| compound | symmetry | system | functional | remark | ω_max(Γ) [1/cm] |
|---|---|---|---|---|---|
| KScTe2 | P-3m1 | - | vdW-DF2 | without LO-TO splitting | 216 |
| stannite CuZn2InS4 | I-42m | +1.6% uniaxial strain along [110] | HSE06 | without LO-TO splitting | 333 |
| Ag3F7Zr | Cm | using the Ag3TiF7 cell parameters | PBEsol | without LO-TO splitting | 553 |
| Ba2CrO5SSb | I4mm | - | PBEsol | without LO-TO splitting | 543 |
| BaAu3 | R-3m | - | HSE06 | without LO-TO splitting | 125 |
| CuIr2Pt | P4/mmm | - | HSEsol | without LO-TO splitting | 248 |
| Ga4AlAs3N2 | C2 | at 4 GPa | HISS | without LO-TO splitting | 635 |
| CsTe2Y | R3m | - | r2SCAN | without LO-TO splitting | 179 |
| CuK4O2RbS | P4/mmm | - | PBEsol | without LO-TO splitting | 637 |
| Cd2Mn2SeTe3 | P3m1 | using the Cd2Zn2SeTe3 cell parameters | r2SCAN | without LO-TO splitting | 214 |
| AgBa2Sb | R3m | - | LDA | without LO-TO splitting | 122 |
| PtIn2 | Fm-3m | +2.4% biaxial strain in the (111) plane | PET-OMAD-S (machine-learned potential) | without LO-TO splitting | 138 |
| CMn2Sb | P6_3/mmc | using the Nb2CSb cell parameters | HSE06 | without LO-TO splitting | 390 |
| ordered MgAs0.5P3.5 | P1 | - | PET-OMAD-S (machine-learned potential) | without LO-TO splitting | 465 |
| PtS6SnZr | P3m1 | - | rVV10 | without LO-TO splitting | 339 |
| AgCu4Pt4Ti | Pmmm | -4.5% biaxial strain in (100), no Poisson relaxation | PBEsol | without LO-TO splitting | 312 |
| CaC4Se4 | I41/amd | - | BEEF-vdW | without LO-TO splitting | 2088 |
| Mn3Mo | Immm | - | r2SCAN | doubtful; without LO-TO splitting | 257 |
| Cu4GeS8SiZn2 | Pm | using the Cu4Cd2SiGeS8 cell parameters | SevenNet-l3i5 (machine-learned potential) | without LO-TO splitting | 446 |
| NbRh2Hg | I4/mmm | +2% biaxial strain in the (001) plane, other dimensions held | r2SCAN | without LO-TO splitting | 167 |
| Ru | - | +2% [1-100] uniaxial strain, lateral dimensions fixed | PET-MAD-S 1.6 (machine-learned potential) | without LO-TO splitting | 221 |
| hexagonal GeMn3 | - | -2.4% (11-20) biaxial strain | PBEsol | without LO-TO splitting | 330 |
| AgCa2InS4 | Cm | - | PBEsol | without LO-TO splitting | 296 |
| Mg2S3SeZn2 | R3m | - | PBEsol | without LO-TO splitting | 379 |